Computed values

Calculations on the reaction CH3* + H* → CH4(g) (recombinative desorption) at the two atoms of one dimer (Si-CH3 and Ge-H) on otherwise Cl-covered Si(001)-2×1 (2.36 nm² cell) with transition-state theory on r2SCAN+rVV10 (remark: this method missed its lab check on barriers; a higher saddle may lie on the way; other bonds change too; the surface rearranged as it relaxed) yield a log₁₀ k at 400 °C (barrier crossing, k in s⁻¹) of -4.2, a log₁₀ k at 600 °C (barrier crossing, k in s⁻¹) of -0.2, a log₁₀ k at 800 °C (barrier crossing, k in s⁻¹) of 2.4 and a log₁₀ k at 1000 °C (barrier crossing, k in s⁻¹) of 4.2.